First-principles data

Compound	Symmetry	Functional	Shortest distance from I to its first shell of neighbours [Å]	Longest distance from I to its first shell of neighbours [Å]
AuTlI2	C2/m, No. 12	r2SCAN meta-GGA	2.577	2.577
AuRbCs3I2Cl	Pm, No. 6	r2SCAN meta-GGA	3.678	3.898
GaNaRb2I4	P2/m, No. 10	r2SCAN meta-GGA	3.316	3.668
CsI2	C2/m, No. 12	r2SCAN meta-GGA	2.883	3.295